Calculated properties

## NaMn2Cr3S8 (space group R3m)
r²SCAN results
Nv at room temperature: 1.2e+19 cm^-3
separation of the two highest valence bands in the VBM spin channel: 0.01 eV
depth of the opposite-spin valence-band top below the VBM: 0.41 eV

## monoclinic RbCr(C2O4)2·2H2O (space group C2/m)
r2SCAN+U results
Nv at room temperature: 4.2e+20 cm^-3
separation of the two highest valence bands in the VBM spin channel: 0.17 eV
depth of the opposite-spin valence-band top below the VBM: 0.28 eV

## UP2S6 (space group P42/m)
r2SCAN+rVV10 results
Nv at room temperature: 1.2e+20 cm^-3
separation of the two highest valence bands in the VBM spin channel: 0.08 eV
depth of the opposite-spin valence-band top below the VBM: 0.92 eV

## tetragonal CeOBr (space group P4/nmm)
r2SCAN+rVV10 results
Nv at room temperature: 6e+20 cm^-3
separation of the two highest valence bands in the VBM spin channel: 0.00 eV

## HgPuO4 (space group P21/c)
r²SCAN results
Nv at room temperature: 2.3e+20 cm^-3
separation of the two highest valence bands in the VBM spin channel: 0.00 eV
depth of the opposite-spin valence-band top below the VBM: 0.47 eV

## rhombohedral Rb3Ac3NpS8 (space group R-3m)
r2SCAN+rVV10 results
Nv at room temperature: 4.2e+19 cm^-3
separation of the two highest valence bands in the VBM spin channel: 0.07 eV
depth of the opposite-spin valence-band top below the VBM: 0.76 eV

## monoclinic Ba2Cu3F10 (space group C2/m)
r²SCAN results
Nv at room temperature: 1e+20 cm^-3
separation of the two highest valence bands in the VBM spin channel: 0.01 eV
depth of the opposite-spin valence-band top below the VBM: 0.80 eV

## rhombohedral K2NaEuCl6 (space group R-3m)
r2SCAN+rVV10 results
Nv at room temperature: 3.2e+20 cm^-3
separation of the two highest valence bands in the VBM spin channel: 0.00 eV
depth of the opposite-spin valence-band top below the VBM: 0.21 eV

## Tl2PbUSe4 (space group P2/m)
r2SCAN+rVV10 results
Nv at room temperature: 1.5e+20 cm^-3
separation of the two highest valence bands in the VBM spin channel: 0.07 eV
depth of the opposite-spin valence-band top below the VBM: 0.17 eV

## tetragonal CoFeAlO4 (space group P41)
r2SCAN+U results
Nv at room temperature: 3.1e+19 cm^-3
separation of the two highest valence bands in the VBM spin channel: 0.10 eV
depth of the opposite-spin valence-band top below the VBM: 0.25 eV

## rhombohedral KCrS2 (space group R-3m)
r²SCAN results
Nv at room temperature: 3.4e+20 cm^-3
separation of the two highest valence bands in the VBM spin channel: 0.00 eV
depth of the opposite-spin valence-band top below the VBM: 0.17 eV

## Cu2(OH)3Cl (space group C2/m)
r²SCAN results
Nv at room temperature: 7.1e+19 cm^-3
separation of the two highest valence bands in the VBM spin channel: 0.61 eV
depth of the opposite-spin valence-band top below the VBM: 0.34 eV